Simulation summary

Calculations on a (0001)-oriented Sb₂Se₃ surface [#167] (Sb termination above 3 Se, from the bulk band edges) with r²SCAN+rVV10 yield an electron affinity (EA) of 4.47 eV. Measurements on Sb2Se3 (Pnma) find an electron affinity of 4.15 eV. With r²SCAN, we obtain for the (10-10) surface of UCo4B [P6/mmm] (ending in CoB over 4 Co) a WF of 5.08 eV. With r²SCAN+U, we obtain for a (101̄7)-oriented Ba₂La₂NiTe₂O₁₂ surface [#148] (half a layer of O termination above O) a sphere-integrated magnetisation of the outermost nickel atoms of 1.64 Bohr magnetons. Calculations on a (001)-oriented AuSb₂F₁₂ surface [#2] (F termination above F and SbF) with r²SCAN+rVV10 yield a surface energy of 0.14 J m⁻².